| Formula | Symmetry | Case | Functional | Remark | Result |
|---|---|---|---|---|---|
| C4H5F2NO2 | P21/c | - | r²SCAN+D3(BJ) | doubtful | hole effective mass m_h* harmonically averaged over directions 7.878 mₑ |
| ZrPtS4 | P2/m | +1% biaxial strain in the (100) plane | MACE-MPA-0+D3(BJ) (machine-learned potential) | - | average volume per atom 20.5 Å^3/atom |
| CaNiPH | P63mc | - | MACE-MPA-0 (machine-learned potential) | - | min. optical phonon freq. at Γ (imag. as negative) 74.78 cm^-1 |
| monoclinic tin titanium bromide (SnTiBr6) | C2/m | - | TASK | doubtful | electron effective mass m* 0.96 mₑ |
| Co2Pt2Ni | Imm2 | - | TM | - | electronic density of states near the Fermi level (within about 0.2 eV) 1.035 states/eV per atom; spin polarization near the Fermi level -64.47 %; maximum atom-resolved spin moment 1.870 Bohr magnetons |
| tetragonal calcium magnesium zinc silicide (CaMgZnSi2) | I-4m2 | lattice parameters set to CaAgZnSi2 values | hybrid DFT (HSE06) | - | electronic density of states near the Fermi level (within about 0.2 eV) 0.166 states/eV per atom; G_VRH 46.34 GPa; modulus of elasticity (Hill average) 116.5 GPa; elastic stiffness c11 142.2 GPa; elastic stiffness c12 42.31 GPa; elastic stiffness c13 46.41 GPa |
| rhombohedral intermetallic La2Fe17 | R-3m | - | DFT-PBEsol | - | net spin moment 1.61 Bohr magnetons per atom |
| rhombohedral Rb3SbSeTe3 | R3m | - | DFT-PBEsol | - | min. optical phonon freq. at Γ (imag. as negative) 27.63 cm^-1 |